Task: estimate the r²SCAN with HSE06 band edges result for Ag$_3$Zr/a-HfO$_2$ (remark: a learned potential made the glass; doubtful).
Answer: hole barrier 4.143 eV

Q: What does r²SCAN with HSE06 band edges give for In$_3$Hf/a-Al$_2$O$_3$ (remark: a learned potential made the glass; doubtful)?
A: The hole barrier is 4.361 eV.

Task: estimate the r²SCAN with hybrid band edges result for an a-Sn$_{0.7}$Hf$_{0.3}$O$_2$/GaN stack (remark: a learned potential made the glass).
Answer: hole barrier 1.206 eV

Task: estimate the r²SCAN with HSE06 band edges result for largely disordered Sr on amorphous HfO2 with 2 O/nm² between them (remark: a learned potential made the glass; doubtful).
Answer: hole barrier 4.674 eV